Calculated properties

Calculations on Cu₂LiS₄Sb (space group I4̄, No. 82) with PET-OMat-S (machine-learned potential) yield a bulk modulus B of 53 GPa.
With PBEsol, we obtain for Se₇Si₅ (space group C2/m, No. 12) a bulk modulus B of 35 GPa.
With PBEsol, we obtain for Ba₃S₂Se₄Sr₃ (space group C2, No. 5) a bulk modulus B of 44 GPa.
Calculations on BCd₂ (space group P3̄m1, No. 164) with PBEsol yield a bulk modulus B of 87 GPa.
With PBEsol, we obtain for Ga₃LaRu₂ (space group P6/mmm, No. 191) a bulk modulus B of 133 GPa.
Calculations on AlBPSb (space group R3m, No. 160) with PET-MAD-S 1.6 (machine-learned potential) yield a bulk modulus B of 85 GPa.
With PET-OMAD-S (machine-learned potential), we obtain for GaAlN2 (space group R3m) a bulk modulus B of 188 GPa.
With PET-MAD-S 1.6 (machine-learned potential), we obtain for SSeSn₃Te₃Zn₂ (space group Cm, No. 8) a bulk modulus B of 20 GPa.
With PBEsol, we obtain for Pd₃Si (space group Pm3̄m, No. 221) a bulk modulus B of 206 GPa.
Calculations on Cu₄InMg (space group F4̄3m, No. 216) with PET-OMAD-S (machine-learned potential) yield a bulk modulus B of 103 GPa.
Calculations on Ge₂Pb₃Si₃ (space group Pmm2, No. 25) with optB88-vdW yield a bulk modulus B of 42 GPa.
With PBEsol, we obtain for LuN₂Sc (space group P3m1, No. 156) a bulk modulus B of 197 GPa.
With PET-OMAD-S (machine-learned potential), we obtain for Ga2SbBi (space group I-42d) a bulk modulus B of 43 GPa.
Calculations on Al₃Hf₂Zr (space group Cmmm, No. 65) with HSE06 yield a bulk modulus B of 113 GPa.
Calculations on GeIrPdSi (space group Pmn2₁, No. 31) with PET-OMat-S (machine-learned potential) yield a bulk modulus B of 168 GPa.
Calculations on LaCuGa (space group C2/m) with SevenNet-l3i5 (machine-learned potential) yield a bulk modulus B of 49 GPa.
With PET-OMAD-S (machine-learned potential), we obtain for MoAs2 (space group C2/m) a bulk modulus B of 144 GPa.
With LDA, we obtain for CaNaP (space group P6̄2m, No. 189) a bulk modulus B of 50 GPa.
With SevenNet-l3i5 (machine-learned potential), we obtain for Li2SiTe3 (space group Cc) a bulk modulus B of 21 GPa.
Calculations on Ti3Rh (space group Fm-3m) with HSEsol (remark: not the ground state) yield a bulk modulus B of 165 GPa.
Calculations on AuMn₃N (space group P4̄m2, No. 115) with MACE-MPA-0 (machine-learned potential) (remark: doubtful) yield a bulk modulus B of 126 GPa.
Calculations on Ra₃S₄Sr (space group Cmmm, No. 65) with PET-MAD-S 1.6 (machine-learned potential) yield a bulk modulus B of 49 GPa.
With PET-OMat-S+D3(BJ) (machine-learned potential), we obtain for Ga₃S₂Se (space group P1̄, No. 2) a bulk modulus B of 33 GPa.
With PET-MAD-S 1.6 (machine-learned potential), we obtain for Ca₂N₂Se (space group C2/c, No. 15) a bulk modulus B of 50 GPa.